Computed values

crystal  symmetry  method  mean atomic volume [Å3/atom]
Zr₂Pd₃Ga₄  Cmce  r²SCAN  16.6
Pu2HBr3  C2/m  r2SCAN+U  28.2
Ta₁₁Ga₄  P2/m  r²SCAN  17.1
RbHfSe₂F  P2₁/m  r2SCAN+rVV10  26.2